DFT results

DFT (LDA) run on CdSnS3 in R3m, +3% uniaxial strain along [1-100], other dimensions held finished: DOS near EF (about ±0.2 eV) = 0.229 states/eV per atom, ΔE vs. the undeformed cell = 5.279 meV atom⁻¹, stress along the uniaxial loading direction (positive for tension) = 2.770 GPa
WC run on Mo6GaAs in Pm-3 finished: DOS near EF (about ±0.2 eV) = 0.466 states/eV per atom
PW91 run on PtPdAuCd in P2/m, (001) plane strained biaxially by -1.5% finished: DOS near EF (about ±0.2 eV) = 0.465 states/eV per atom, mean carrier speed at the Fermi energy = 6.168 10⁵ m/s
revTPSS run on Nb6CoCu in Pm-3 finished: DOS near EF (about ±0.2 eV) = 0.960 states/eV per atom
DFT (PBE) run on Nb4CrCN4 in R3m finished: DOS near EF (about ±0.2 eV) = 0.427 states/eV per atom, spin polarization around the Fermi energy = -11.40 %, maximum atom-resolved spin moment = 2.063 μB
DFT (PBEsol) run on PdCo2Ni in P4/mmm finished: DOS near EF (about ±0.2 eV) = 1.306 states/eV per atom, mean carrier speed at the Fermi energy = 2.763 10⁵ m/s, spin polarization around the Fermi energy = -75.31 %, maximum atom-resolved spin moment = 1.724 μB, orientationally averaged unscreened plasma frequency = 6.538 eV, bare in-plane plasma frequency ωp,ab = 6.676 eV
PW91 run on Cd2CuO3 in Immm finished: DOS near EF (about ±0.2 eV) = 0.140 states/eV per atom
DFT (PBEsol) run on HfMoN2 in P-3m1 finished: DOS near EF (about ±0.2 eV) = 0.264 states/eV per atom, mean carrier speed at the Fermi energy = 3.949 10⁵ m/s
DFT (LDA) run on SnCuO2 in Cm finished: DOS near EF (about ±0.2 eV) = 0.313 states/eV per atom
DFT (PBEsol) run on Mn3AgZn4 in Cmmm, on the lattice of Mn3CuZn4 finished: DOS near EF (about ±0.2 eV) = 0.640 states/eV per atom, spin polarization around the Fermi energy = -46.39 %, maximum atom-resolved spin moment = 2.772 μB
DFT (LDA) run on NiAs-type MoN in P63/mmc, +0.75% biaxial strain in the (0001) plane finished: DOS near EF (about ±0.2 eV) = 0.454 states/eV per atom, mean carrier speed at the Fermi energy = 7.074 10⁵ m/s
DFT (r2SCAN) run on RuCoPtAl3 in P4mm finished: DOS near EF (about ±0.2 eV) = 0.291 states/eV per atom, spin polarization around the Fermi energy = 4.22 %, maximum atom-resolved spin moment = 0.711 μB
WC run on NbGe2 in I4/mmm, at 9 GPa finished: DOS near EF (about ±0.2 eV) = 0.289 states/eV per atom, mean carrier speed at the Fermi energy = 7.259 10⁵ m/s
DFT (PBE) run on Pb2NbZrO6 in P4/mmm, (001) plane strained biaxially by +2% finished: DOS near EF (about ±0.2 eV) = 0.375 states/eV per atom, ΔE vs. the undeformed cell = 10.40 meV atom⁻¹, average in-plane stress (tensile positive) = 5.512 GPa
DFT (PBE) run on LiAgCl3 in R3c finished: DOS near EF (about ±0.2 eV) = 0.534 states/eV per atom
rSCAN run on TaN in P63mc finished: DOS near EF (about ±0.2 eV) = 0.192 states/eV per atom
r²SCAN+D3(BJ) run on AgSb2Au in Cmmm, under 3 GPa finished: DOS near EF (about ±0.2 eV) = 0.360 states/eV per atom, mean carrier speed at the Fermi energy = 12.98 10⁵ m/s
DFT (r2SCAN) run on rock-salt ZrN in Fm-3m, +4.5% biaxial strain in the (110) plane, other dimensions held finished: DOS near EF (about ±0.2 eV) = 0.352 states/eV per atom, mean carrier speed at the Fermi energy = 9.593 10⁵ m/s, ΔE vs. the undeformed cell = 84.73 meV atom⁻¹, average in-plane stress (tensile positive) = 22.47 GPa
DFT (PBEsol) run on Si2GeC in P-4m2, under uniaxial strain of +1.6% in the [110] direction finished: DOS near EF (about ±0.2 eV) = 0.208 states/eV per atom, mean carrier speed at the Fermi energy = 4.987 10⁵ m/s
WC run on AgIn2 in I4/mmm, starting from orthorhombic Fmmm finished: DOS near EF (about ±0.2 eV) = 0.435 states/eV per atom, mean carrier speed at the Fermi energy = 11.46 10⁵ m/s
DFT (LDA) run on alpha-CsCrCl3 in P63/mmc, without spin polarization finished: DOS near EF (about ±0.2 eV) = 1.986 states/eV per atom
DFT (PBEsol) run on AgCrSeTe in R3m, under 8 GPa finished: DOS near EF (about ±0.2 eV) = 0.429 states/eV per atom, mean carrier speed at the Fermi energy = 3.171 10⁵ m/s, spin polarization around the Fermi energy = 45.56 %, maximum atom-resolved spin moment = 2.847 μB
DFT (r2SCAN) run on MoCo3 in P-6m2 finished: DOS near EF (about ±0.2 eV) = 0.991 states/eV per atom, mean carrier speed at the Fermi energy = 3.238 10⁵ m/s, spin polarization around the Fermi energy = -46.72 %, maximum atom-resolved spin moment = 1.893 μB
DFT (r2SCAN) run on MnTe in P63/mmc, under 2 GPa (remark: doubtful) finished: DOS near EF (about ±0.2 eV) = 0.088 states/eV per atom
revPBE run on Nb6ZnSn in Pm-3 (remark: doubtful: the k-mesh, or the interpolation on it, may be too coarse) finished: DOS near EF (about ±0.2 eV) = 1.534 states/eV per atom
DFT (PBE) run on CuO, sheet finished: DOS near EF (about ±0.2 eV) = 0.546 states/eV per atom
LAK run on LaNiGa2 in Cmmm, under 12 GPa finished: DOS near EF (about ±0.2 eV) = 0.602 states/eV per atom
WC run on B2 LuAu in Pm-3m finished: DOS near EF (about ±0.2 eV) = 0.477 states/eV per atom, mean carrier speed at the Fermi energy = 7.282 10⁵ m/s
DFT (PBEsol) run on MnGa2SiO6 in P-6m2, on the lattice of MnGa2GeO6 finished: DOS near EF (about ±0.2 eV) = 0.121 states/eV per atom, spin polarization around the Fermi energy = 5.80 %, maximum atom-resolved spin moment = 3.972 μB
LDA (VWN) run on MgPbSn in Fmmm, fixed AgPbSn cell finished: DOS near EF (about ±0.2 eV) = 0.453 states/eV per atom
revTPSS run on CsCl-type RuSi finished: DOS near EF (about ±0.2 eV) = 0.117 states/eV per atom, orientationally averaged unscreened plasma frequency = 5.680 eV, orientation-averaged ρλ product = 17.49 10⁻¹⁶ Ω m²
WC run on NiSi2 in Fm-3m finished: DOS near EF (about ±0.2 eV) = 0.295 states/eV per atom, mean carrier speed at the Fermi energy = 6.831 10⁵ m/s